Computed values

We ran r²SCAN+rVV10//rev-vdW-DF2 on N2 on the (0001) surface of ruthenium precovered with 2.0 CH2CHCHCH2 species per nm² (surface cell area 1.02 nm²) (remark: the same calculation in rev-vdW-DF2 missed its lab check on clean surfaces) and found that its adsorption energy (negative values indicate binding) is -0.90 eV and its ΔΔE_ads vs. clean surface (positive = weaker binding) is -0.06 eV.
When vanadium substituting for Ga in gallium(III) arsenide (charge -1, spin 3/2, about C3v symmetry, nucleus: As with 3 Ga at 2.42 Å and 1 V at 2.50 Å, 2.5 Å from the atom with the most spin) is calculated with HSE06 (remark: the isotropic part lacks core polarization; in a test radical the isotropic part was over 25% off the all-electron value), the ⁷⁵As principal hyperfine coupling constant of smallest magnitude is -22.1 MHz, the ⁷⁵As hyperfine principal component A2 (ordered by magnitude) is -22.1 MHz and the largest-magnitude principal value of the ⁷⁵As hyperfine tensor is -32.5 MHz.
When the Mg_Si–Li_i pair in low quartz (silicon dioxide) (most favourable atomic arrangement for each defect charge) is calculated with DD-r²SCAN (remark: not checked against measurements), the acceptor ionization energy (-1/0) is 3.86 eV, the d(ET − EV)/dp, 0/-1 level is 1 meV/GPa and the pressure coefficient of EC − ε(0/-1) is 128 meV/GPa.
We ran HSE06 on the Al_La–F_O pair in hexagonal lanthanum(III) oxide in P-3m1 (charge 0, spin 1/2, on the O site with 6 La at a mean 2.73 Å, about C1 symmetry, nucleus: La with 7 O at 2.33 to 2.87 Å, 3.7 Å from the atom with the most spin) (remark: the cell is far too small for this state; the isotropic part lacks core polarization) and found that its smallest-magnitude principal value of the ¹³⁹La hyperfine tensor is 29.2 MHz, its principal ¹³⁹La hyperfine coupling of second-largest magnitude is 33.1 MHz and its eigenvalue of the ¹³⁹La hyperfine interaction tensor with the largest absolute value is 46.3 MHz.
When an extra hydrogen atom in an interstitial position near the Al2O3/SiC(0001) boundary (4H polytype) (2.4 Å from interface 2 on the amorphous Al2O3 side, C face (000-1) of 4H-SiC, q = +1: 1 O bonds, q = -1: 2 Al bonds) is calculated with HISS (remark: one site in one model; the H stays a proton, with its electrons on the stack's own atoms; its depth differs with its charge; the same calculation in HSE06 missed its lab check), the Hubbard U of the defect level, U_eff, with q = 0 as the middle charge state is -4.34 eV.
When the Zn_Ga–Be_i pair in gallium(III) nitride (charge +1, atom: N with 1 Be at 1.66 Å, 3 Ga at 1.99 to 2.04 Å and 1 Zn at 2.16 Å, 1.7 Å from the defect) is calculated with r2SCAN, the net Bader charge on N in the ground state is -1.84 e and the defect-induced change in the Bader charge on nitrogen is -0.23 e.
When a shorted capacitor of wurtzite AlN (0001) between Ti-ended TiN(111) electrodes (8 cation planes thick, rock-salt TiN strained to fit the film, abrupt single-domain model, with 1/3 N removed for each outermost cation at its top interface, at the top electrode) is calculated with TASK on r²SCAN+rVV10 geometries (remark: the same calculation in r2SCAN+rVV10 missed its lab check; sensitive to spin; includes any change in the interface's bonding), the n-type Schottky barrier for P away from the electrode relative to P toward it is -0.79 eV.
We ran r2SCAN on the Zn_Ga–V_Ga pair in indium gallium zinc oxide in P2/m (no cation disorder, net spin moment per supercell 4 μB in charge state +2 and 3 μB in charge state +1) (remark: the same atoms are lower as another defect; one charge would lose its carrier to a band; depends on the cell's size) and found that its ΔQ in the one-dimensional configuration coordinate diagram (+2/+1) is 2.37 amu^½ Å and its largest atom displacement on changing charge state, +2/+1 is 0.38 Å.
We ran r²SCAN ΔSCF on a Zn atom (neighbours O at 2.03, 2.06, 2.08 and 2.13 Å; H at 1.68 Å; nearest metal In at 2.88 Å; 1.68 Å from the defect) at interstitial H (charge -1; as H on metal; nearest metals Zn at 1.7 Å, In at 1.9 Å, In at 2.7 Å, In at 3.3 Å and Ga at 3.3 Å) in amorphous phase of In-Ga-Zn-O with 5:1:3 cation stoichiometry (remark: not checked against measurements; a learned potential made the glass; usually not the lowest form at this charge; without the cell's charged background, about 0.2 eV higher per unit of positive charge) and found that its zinc 2p core-level binding energy minus its mean value in the film without defects is -0.04 eV.
We ran r²SCAN ΔSCF on r²SCAN+rVV10 geometries on a C atom (bonded to 3 H and F) of intact adsorbed CH3F on hydroxyl-covered monoclinic HfO2(-111) with OH densities of 2.3 nm⁻² (terminal) and 2.3 nm⁻² (bridging) (θ = 0.76 nm⁻²) (remark: its lab check passed, but had no case like this; less sure, as electrons probably drifted into a level that the hole pulls down) and found that its C 1s binding energy (referenced to the vacuum level of the adsorbate-free surface, calibrated to one measured line) is 292.52 eV.
We ran spin-polarized r²SCAN+rVV10 on geometries relaxed without spin on a VN(110)/FE-Hf0.5Zr0.5O2(001) (Pca2_1)/VN(110) junction at zero bias (short circuit) (8 cation planes thick, ordered alloy, rock-salt VN strained to fit the film, single domain, polarization counted from cubic fluorite) (remark: the same calculation in r2SCAN+rVV10 missed its lab check; the electrode is strained by up to 6.4%; an electrode reconstructed; an interface reacted; includes any change in the interface's bonding) and found that its n-type Schottky barrier for P away from the electrode relative to P toward it is 0.16 eV.
We ran TASK on interstitial H near the interface of amorphous Al2O3 on SnO(001) (distance 0.0 Å into SnO from interface 1, bonding: 1 O at q = +1, 1 Sn at q = -1) (remark: one site in one model; includes a wider rearrangement of the stack; the same calculation in HSE06 missed its lab check) and found that its E(+1/-1) − EV, with EV of SnO is 0.38 eV.
We ran PBEsol ΔSCF on r²SCAN+rVV10 geometries on a Si atom (bonded to 3 H and Cl, and to N of the surface) of intact adsorbed SiH3Cl on bare (100) face of TiN (θ = 0.86 nm⁻²) (remark: not checked against measurements; at best metastable, as a reacted form is lower) and found that its vacuum-referenced Si 2p3/2 BE shift (adsorbate-free substrate's work function added) from the gas-phase SiH3Cl value for Si with bonds to 3 H and Cl is -3.24 eV.
We ran PBEsol on the band of the Ge-H stretch of GeH bonded to three Si (one mode per cell) at the reacting site before the step O-H* + SiMe3(NMe2) → O-SiMe3* + HNMe2 on Si0.5Ge0.5(100) dimer row with OH on Si and H on Ge in every dimer, alternating side to side (cell area 1.2 nm²) (remark: one random arrangement of the alloy) and found that its average length of the stretching bonds is 1.551 Å.
We ran r²SCAN+rVV10 on a shorted capacitor of polar (Pca21) Hf0.5Zr0.5O2 (001) between N-ended TiN(111) electrodes (8 cation planes thick, ordered alloy, rock-salt TiN strained to fit the film, abrupt single-domain model, polarization counted from cubic fluorite, with 1/2 O added and 1/2 H added for each outermost cation at its top interface, polarized toward the top interface) (remark: not checked against measurements; an electrode reconstructed) and found that its E⊥ in the film (normal to the film plane, negative if opposing P) is 1.4 MV/cm.
When gaseous Hf2(thd)2(OiPr)6 (from the crystal with space group P-1, 1 formula unit per primitive cell, an ordered model of a disordered crystal) is calculated with rev-vdW-DF2, the electric dipole moment is 0.66 D, the lowest vibrational frequency in the harmonic approximation is 18 cm^-1, the mean r(Hf–O) is 2.084 Å and the average Hf-Hf separation across bridges is 3.454 Å.